DFT results

Formula  Space group  Method  Remark  Result
orthorhombic Ra2YCu2CoO7  Pmmm  r²SCAN+U  -  theoretical density 7.65 g cm⁻³; energy of formation including the spin-orbit interaction -2.113 eV/atom
tetragonal AgBi(SeO4)2  I-4  r²SCAN  elastically unstable  theoretical density 6.50 g cm⁻³
tetragonal CaCuAlSi2  I-4m2  r²SCAN  -  theoretical density 3.58 g cm⁻³
monoclinic BaAs2F8  C2/m  r²SCAN+rVV10  -  theoretical density 4.55 g cm⁻³
cubic La7YAl8O24  Pm-3m  r²SCAN  -  theoretical density 6.41 g cm⁻³
BaNb4O11  P6322  r²SCAN  -  theoretical density 5.25 g cm⁻³
tetragonal UPt2Ge2  P4/nmm  r²SCAN  -  theoretical density 13.7 g cm⁻³
orthorhombic InGa4  Fmmm  r²SCAN  -  theoretical density 6.65 g cm⁻³
tetragonal ScFeNiSi2  I-4m2  r²SCAN  -  theoretical density 5.14 g cm⁻³
orthorhombic Sr2Cu2CoAlO7  Ima2  r²SCAN+U  -  theoretical density 5.22 g cm⁻³
hexagonal ZrPdAg  P63/mmc  r²SCAN  -  theoretical density 9.35 g cm⁻³
CeHS  P63/mmc  r²SCAN  -  theoretical density 5.51 g cm⁻³